Compound; System; Theory; Remark; Result
first intermediate in the aqueous oxidation of the Si-Sb bond of SiH2(OH)-SbH2 (a cluster model of antimony-doped silicon) by H2O2; "3 further explicit waters, etchant at 1 mol/L, multistep oxidation; at this point: adduct"; B3LYP-D4/C-PCM; -; Si–Sb distance to the leaving group 2.639 angstrom
conversion of adsorbed CH3C(CH2)N and adsorbed oxygen into adsorbed CH3C(CH)N and adsorbed OH on Mo(321); -; optB88-vdW//rev-vdW-DF2; not checked against measurements; reaction energy for separately adsorbed reactants and products 0.17 eV